a free-standing (100) film of 6 cation layers cut from polar orthorhombic (Pca21) ZrO2, polar axis c, with 1 × (O replaced by NH) on each face per 26 Å² cell by r2SCAN+rVV10 (remark: not checked against measurements) => average nearest-neighbour bond length in cation plane 1 counted inwards from the surface (mean of upper and lower faces) 2.073 Å, average nearest-neighbour bond length in cation plane 2 counted inwards from the surface (mean of upper and lower faces) 2.122 Å, average nearest-neighbour bond length in cation plane 3 counted inwards from the surface (mean of upper and lower faces) 2.133 Å
m-HfO$_2$ (110) slab in vacuum (P21/c, 8 cation layers), with 3 adsorbed HCl per face in a 38 Å² surface unit cell by r2SCAN+rVV10 (remark: not checked against measurements; some molecules are loosely bound and turn easily; sensitive to the arrangement of H) => avg. bond length (cation layer no. 1 from the higher-vacuum-level surface) 2.202 Å, avg. bond length (cation layer no. 2 from the higher-vacuum-level surface) 2.149 Å, avg. bond length (cation layer no. 3 from the higher-vacuum-level surface) 2.128 Å, avg. bond length (cation layer no. 4 from the higher-vacuum-level surface) 2.127 Å, avg. bond length (cation layer no. 5 from the higher-vacuum-level surface) 2.126 Å, avg. bond length (cation layer no. 6 from the higher-vacuum-level surface) 2.127 Å
freestanding Hf$_{0.5}$Zr$_{0.5}$O$_2$ membrane with (101) faces and 8 cation layers, derived from the polar oIII polymorph (Pca2_1), c-axis polarization, plane-by-plane Hf/Zr alternation, 1 extra F⁻ on the + surface and as many extra H⁺ on the − surface per 37 Å² cell by r2SCAN+rVV10 (remark: not checked against measurements) => mean bond length in cation plane 1 from the P+ surface 2.065 Å, mean bond length in cation plane 2 from the P+ surface 2.161 Å, mean bond length in cation plane 3 from the P+ surface 2.152 Å, mean bond length in cation plane 4 from the P+ surface 2.142 Å, mean bond length in cation plane 5 from the P+ surface 2.141 Å, mean bond length in cation plane 6 from the P+ surface 2.139 Å